Crystal & Theory & Result \\
\hline
threefold F in HfO2, 2 nm on 1.6 nm of SiO2 with a dipole of −0.2 V & r2SCAN (Freysoldt) & binding energy 0.000 eV; log10 threshold voltage drift (mV) -0.616; decimal logarithm of the gate current per unit area in amperes per square centimetre -3.78; log₁₀ of the random telegraph noise (RTN) in µV 1.85 \\
CsCl-type ScMg(210) surface & DFT-r2SCAN & surface energy γ 1.2 J/m² \\